Computed values

Compound	Space group	Functional	Formation energy [eV per atom]
BaYAuTe$_{2}$Se	No. 63	r²SCAN+rVV10	-1.55